{"formula": "substrate-free Hf0.5Zr0.5O2 film 8 cation layers thick, cut parallel to the (011) plane of the monoclinic P21/c crystal", "case": "interleaved Hf and Zr planes, top and bottom surfaces each with 1 HCl adsorbed per 38 Å² cell", "xc": "r2SCAN+rVV10", "remark": "not checked against measurements; sensitive to the arrangement of H", "mean cation Bader charge in cation layer 7 (counted from the face with the higher vacuum level) [e]": 2.66, "mean cation Bader charge in cation layer 8 (counted from the face with the higher vacuum level) [e]": 2.63}
{"formula": "amorphous ternary oxide containing indium and zinc in a mole ratio of 1 to 2", "case": "O atom (bonded to 1 In and 3 Zn; 4.00 Å from the defect) at an O vacancy holding one H (charge -1; as H on metal; the missing O was bonded to 2 In and 2 Zn; nearest metals Zn at 1.9 Å, In at 1.9 Å, Zn at 2.4 Å, In at 2.6 Å and Zn at 3.0 Å)", "xc": "r2SCAN", "remark": "such values missed their lab check; a learned potential made the glass; it may ionize in a larger cell; metals trap two of the electrons, and in HSE06 such forms are almost never as stable as charge +1", "quadrupole coupling C_Q of ¹⁷O [MHz]": -1.80, "field-gradient asymmetry η": 0.26}
{"formula": "wurtzite AlN", "sg": "P63mc", "case": "Si on Al's site next to a vacancy of Al, charge +1, spin 3/2, about C1 symmetry, nucleus: Al with 4 N at 1.87 to 1.89 Å, 1.87 Å from the atom with the most spin", "xc": "PBEsol on HSE06 geometries", "remark": "the ground state is unsure; the sign means little, as η is near 1", "quadrupole coupling eQVzz/h of ²⁷Al [MHz]": -2.87}
{"formula": "Si2H6(ads) on TaSi2(10-12) (Si-term., 3.9 N(CH3)2/nm² preadsorbed)", "case": "supercell area of 1.53 nm²", "xc": "optB88-vdW//rev-vdW-DF2", "remark": "the same calculation in rev-vdW-DF2 missed its lab check on clean surfaces; an adsorbed state may be short-lived; an adsorbate has partly split; it may split as it lands; it binds differently on the clean surface", "change in adsorption energy from the clean surface (positive if weaker) [eV]": 0.71}
{"formula": "RhCl3 on Rh(111) with 23.8 preadsorbed B atoms per nm²", "case": "supercell area of 1.01 nm²", "xc": "r2SCAN+rVV10//rev-vdW-DF2", "remark": "the same calculation in rev-vdW-DF2 missed its lab check on clean surfaces; the surface itself rearranges; the layer rearranges into a lower form than its reference; an adsorbed state may be short-lived; it may split as it lands; the layer has a lower arrangement that the search missed; the slab's lower magnetic state isn't used", "adsorption energy (negative if bound) [eV]": -5.74}
{"formula": "alpha-Al2O3", "sg": "R-3c", "case": "Hf on Al's site next to Si on Al's site, charge +1, spin 1/2, about C3 symmetry, nucleus: Si with 3 O at 1.68 Å, part of the defect and with the most spin", "xc": "DD-PBE0 on HSE06 geometries", "remark": "this charge is never the stable one; the isotropic part lacks core polarization", "isotropic ²⁹Si hyperfine coupling a [MHz]": -1354, "axial ²⁹Si hyperfine coupling b (A∥ = a + 2b) [MHz]": -50.0}
{"formula": "amorphous-phase In2O3", "case": "In atom (bonded to 6 O; 3.54 Å from the defect) at an O vacancy (charge 0; the missing O was bonded to 4 In; nearest metals In at 1.8 Å, In at 1.9 Å, In at 2.2 Å, In at 2.9 Å and In at 3.5 Å)", "xc": "r2SCAN", "remark": "such values missed their lab check, which had only other elements; a learned potential made the glass; it may ionize in a larger cell", "quadrupole coupling C_Q of ¹¹⁵In [MHz]": 281, "field-gradient asymmetry η": 0.14}
{"formula": "amorphous In-Ga oxide (In:Ga = 3:1)", "case": "In atom (bonded to 4 O; 2.73 Å from the defect) at an O vacancy holding two H (charge +2; as one H on metal and a hydroxyl; the missing O was bonded to 3 In and 1 Ga; nearest metals Ga at 2.0 Å, In at 2.1 Å, In at 2.2 Å, In at 2.4 Å and In at 3.6 Å)", "xc": "r2SCAN", "remark": "such values missed their lab check, which had only other elements; a learned potential made the glass", "quadrupole coupling C_Q of ¹¹⁵In [MHz]": 194, "field-gradient asymmetry η": 0.89}
{"formula": "Si self-diffusion along the Σ5 (210)[001] symmetric tilt grain boundary in diamond-cubic Si", "case": "in the 0 charge state", "xc": "PBEsol", "remark": "not checked against measurements", "activation energy including any defect formation (along [001]) [eV]": 2.76, "activation energy including any defect formation (along [1-20]) [eV]": 2.76}
{"formula": "electron-impact ion-pair formation from gas-phase HfCl4(AsH3) producing HfCl4⁻ and AsH3⁺", "xc": "CCSD(T)//ωB97X-D3(BJ)", "remark": "not checked against measurements", "thermochemical threshold energy at 0 K [eV]": 8.82}
{"formula": "the gas-phase protolysis HfCl4 + CH3CH2OH → Hf(CH3CH2O)Cl3 + HCl", "xc": "PBE0-D3(BJ)//ωB97X-D3(BJ)", "remark": "the same calculation in ωB97M-V missed its lab check on activation energies; the saddle lies below the separated products", "activation enthalpy at 298 K (from separated reactants, singlet path) [kJ/mol]": -8.0}
{"formula": "the reaction SiHCl3* → SiHCl2* + Cl* on Co/Si-terminated CoSi(100) precovered with 8.5 Cl per nm²", "case": "1.17 nm² cell", "xc": "harmonic transition-state theory on optB88-vdW//rev-vdW-DF2", "remark": "the same calculation in rev-vdW-DF2 missed its lab check on clean surfaces' barriers; the surface itself rearranges; the layer rearranges into a higher form than its reference, and a lower one may exist; the saddle has no imaginary mode on a rigid slab", "log10 of the backward rate constant in s⁻¹ (300 °C, per site at unit coverages)": 4.9}
{"formula": "hydroxyl-covered anatase TiO2(001) with a terminal OH density of 4.7 × 10¹⁴ cm⁻²", "case": "C atom (in C2H5O; bonded to 3 H and C) of the adsorbed product of the step OH* + EtOH → OEt* + H2O, areal coverage of 0.78 per square nanometer", "xc": "HSE06 ΔSCF on r2SCAN+rVV10 geometries", "remark": "the real surface's full reconstruction is left out; the product may have lower forms", "core-level C 1s binding energy (from the vacuum level of the adsorbate-free surface, calibrated to one measured line) [eV]": 290.10}
{"formula": "Al2O3 on As-terminated In0.5Ga0.5As(001)", "case": "Al atom (bonded to 2 O at 1.70 to 1.85 Å and 2 As at 2.43 to 2.52 Å; 2.1 Å from the defect's centre; 0.9 Å into the amorphous Al2O3 from the interface) at an O vacancy (charge 0; 1.0 Å into the amorphous Al2O3 from the interface) in a stack", "xc": "r2SCAN ΔSCF on HSE06 geometries", "remark": "atoms' shifts narrowly missed their lab check; one small model of the interface; the alloy is an ordered stand-in; includes a wider rearrangement of the stack; the frozen core made Al's shifts 12% off in test molecules", "core-level Al 2p binding-energy shift (relative to the same atom without the defect) [eV]": -0.96}
{"formula": "MgO", "sg": "Fm-3m", "case": "Al on Mg's site next to interstitial H, charge +1, spin 1/2, about Cs symmetry, nucleus: O with 1 Al at 1.89 Å, 1 H at 1.98 Å and 5 Mg at 2.07 to 2.43 Å, 1.98 Å from the atom with the most spin", "xc": "DD-PBE0 on HSE06 geometries", "remark": "this charge is never the stable one", "isotropic ¹⁷O hyperfine coupling a [MHz]": -89.5, "axial ¹⁷O hyperfine coupling b (A∥ = a + 2b) [MHz]": -16.8, "quadrupole coupling eQVzz/h of ¹⁷O [MHz]": -1.50, "net spin on the atom (in its Voronoi cell) [electrons]": 0.097}
{"formula": "gaseous InCl(iPr-amd)", "case": "name: chloro(N,N'-diisopropylacetamidinato)indium", "xc": "ωB97M-V//ωB97X-D3(BJ)", "remark": "not checked against measurements", "adiabatic electron affinity [eV]": 2.24}